Crystal	Space group	lab value	Method	Bulk modulus B [GPa]
KTaO3	Pm-3m	bulk modulus = 235 GPa (cubic perovskite, adiabatic)	PET-OMAD-S (machine-learned potential)	193